Simulation summary

willemite-II Si3N4 (space group I-43d) by WC (remark: doubtful: it includes the strain energy of another functional's geometry) -> energy relative to the P63/m phase 84.24 meV/atom